First-principles data

At the LDA (VWN) level, La3RhIn4 (Im-3m, cubic) shows a density of states within about 0.4 eV of the Fermi energy of 1.128 states/eV per atom.
According to r2SCAN+rVV10, Lu incorporated on the Ti sublattice (Lu_Ti) in Ti3Ni4 (R-3, rhombohedral) (1 in 12) has a density of states within about 0.4 eV of the Fermi energy of 0.748 states/eV per atom.
According to PBEsol, the neutral Ge vacancy (V_Ge) in CaAu2GaGe (P4/nmm, tetragonal) (30-atom cell) has a density of states within about 0.4 eV of the Fermi energy of 0.426 states/eV per atom.
According to HSEsol, CoPdAu2In (P3m1, trigonal) has a density of states within about 0.4 eV of the Fermi energy of 0.374 states/eV per atom and a largest single-site spin moment (m_max) of 2.174 μB.
At the LDA level, a neutral N interstitial defect (N_i) in CaCu4In (F-43m, cubic) (24-atom cell) shows a density of states within about 0.4 eV of the Fermi energy of 0.389 states/eV per atom.
According to HSE06, the neutral Sc vacancy (V_Sc) in ScCu6O8 (Fm-3m, cubic) (60-atom cell) has a density of states within about 0.4 eV of the Fermi energy of 0.344 states/eV per atom.
At the MS0 level, MgScPt (P31m, trigonal) shows a density of states within about 0.4 eV of the Fermi energy of 0.698 states/eV per atom.
According to r2SCAN, P incorporated on the As sublattice (P_As) in Cu3AsS4 (P-43m, cubic) (1 in 4) has a density of states within about 0.4 eV of the Fermi energy of 0.341 states/eV per atom.
At the PBEsol level, S incorporated on the C sublattice (S_C) in Ti3AlC2 (titanium aluminium carbide 312) (P63/mmc, hexagonal) (1 in 16) shows a density of states within about 0.4 eV of the Fermi energy of 0.345 states/eV per atom.
According to PBEsol, N incorporated on the C sublattice (N_C) (site 2 of 3) in Nb2Ti3C5 (R-3m, rhombohedral) (1 in 20) has a density of states within about 0.4 eV of the Fermi energy of 0.302 states/eV per atom.
According to PBEsol, Co4Cu3PtNi6 (P1) has a density of states within about 0.4 eV of the Fermi energy of 1.152 states/eV per atom, a spin polarization P close to the Fermi level of -62.06 %, a largest single-site spin moment (m_max) of 1.728 μB and a ΔE_mix vs. C2/m Co2Pt2Ni3 and C2/m Co2Cu2Ni3 of -0.477 meV/atom.
At the HISS level, Sn incorporated on the As sublattice (Sn_As) in a sheet of MnAsS4 (1 in 6) shows a density of states within about 0.4 eV of the Fermi energy of 0.157 states/eV per atom, a spin polarization P close to the Fermi level of 24.55 %, a net spin magnetisation per cell of 13.46 μB and a largest single-site spin moment (m_max) of 3.424 μB.
According to PBEsol, VIn3O6 (R3, rhombohedral) has a density of states within about 0.4 eV of the Fermi energy of 0.367 states/eV per atom, a spin polarization P close to the Fermi level of 93.67 %, a largest single-site spin moment (m_max) of 1.694 μB and a ΔE_mix vs. R-3c In2O3 and R-3c V2O3 of 70.21 meV/atom.
At the PBEsol level, Hf incorporated on the Fe sublattice (Hf_Fe) in awaruite (Ni3Fe) (1 in 8) shows a density of states within about 0.4 eV of the Fermi energy of 0.830 states/eV per atom, a spin polarization P close to the Fermi level of -49.92 %, a net spin magnetisation per cell of 33.38 μB and a largest single-site spin moment (m_max) of 2.927 μB.
At the WC level, Sr2Si2S5O (I4/mmm, tetragonal) shows a density of states within about 0.4 eV of the Fermi energy of 0.367 states/eV per atom.
At the r2SCAN level, a neutral C interstitial defect (C_i) in K2NbRuO6 (Fm-3m, cubic) (30-atom cell) shows a density of states within about 0.4 eV of the Fermi energy of 0.429 states/eV per atom.
At the SCAN+rVV10 level, Ir substituting for Pt (6-fold site) in Y6Pt13Ga4 (Im-3m) (1 in 26) shows a density of states within about 0.4 eV of the Fermi energy of 0.294 states/eV per atom.
According to N12, Ni incorporated on the Au sublattice (Ni_Au) in auricupride (AuCu3) (1 in 8) has a density of states within about 0.4 eV of the Fermi energy of 0.278 states/eV per atom.
At the PBEsol level, Ga incorporated on the Ge sublattice (Ga_Ge) (next to 4 Ir and 5 Ni) in IrNi3Ge2 (Pmc21, orthorhombic) (1 in 8) shows a density of states within about 0.4 eV of the Fermi energy of 0.489 states/eV per atom.
According to r2SCAN, NiSeS (P213, cubic) has a density of states within about 0.4 eV of the Fermi energy of 0.694 states/eV per atom.
At the r2SCAN level, GdAu2Si2 (P4/nmm) shows a density of states within about 0.4 eV of the Fermi energy of 0.301 states/eV per atom, a spin polarization P close to the Fermi level of -2.70 % and a largest single-site spin moment (m_max) of 6.803 μB.
At the MS-PBEl level, Zr2BTe (P63/mmc, hexagonal) shows a density of states within about 0.4 eV of the Fermi energy of 0.430 states/eV per atom.
According to HSE03, HgSb2 (P-3m1, trigonal) has a density of states within about 0.4 eV of the Fermi energy of 0.307 states/eV per atom.
According to r2SCAN+SOC, Sr2MgAg (Fm-3m, cubic) has a density of states within about 0.4 eV of the Fermi energy of 0.786 states/eV per atom.